First-principles data

dimerized Ge(100)-(2×1) slab with one Ge–OH and one Ge–H bond per dimer (all Ge–OH on the same side of the row), band of the antisymmetric deformation of CH3 bonded to N (mixed with the antisymmetric deformation of CH3 bonded to C; scissor of CH2 bonded to C and N; 6 modes per cell) at the reacting site after the step O-H* + Hf(NEtMe)4 → O-Hf(NEtMe)3* + HNEtMe, computational cell 1.3 nm² in area
functional: PBEsol
remark: the product may have lower forms
intensity-weighted band centre (harmonic): 1414 cm-1

Si(110):H with one H on every atop site, band of the umbrella of CH3 bonded to Si (3 modes per cell) at the reacting site after the step Si-H* + SiMe3(NMe2) → Si-SiMe3* + HNMe2, computational cell 1.3 nm² in area
functional: rev-vdW-DF2
remark: the product may have lower forms
intensity-weighted band centre (harmonic): 1229 cm-1

GaN(0001) slab with its topmost Ga atoms present as 75% Ga–NH₂ and 25% Ga–NH₃, band of the wag of NH2 bonded to Ga (mixed with the torsion of NH3 bonded to Ga; torsion of NH2 bonded to Ga; the 3rd highest in wavenumber of 3 such; 2 modes per cell), computational cell 1.0 nm² in area
functional: rev-vdW-DF2
remark: the slab has an unscreened polarization field
intensity-weighted band centre (harmonic): 592 cm-1

β-Si₃N₄(0001) with 6.0 NH₂/nm² and 6.0 NH/nm², band of the symmetric C-H stretch of CH3 bonded to N (4 modes per cell) at the reacting site after the step N-H* + Hf(NMe2)4 → N-Hf(NMe2)3* + HNMe2, computational cell 1.5 nm² in area
functional: PBEsol
remark: such values missed their lab check in r2SCAN+rVV10; the product may have lower forms
intensity-weighted band centre (harmonic): 2836 cm-1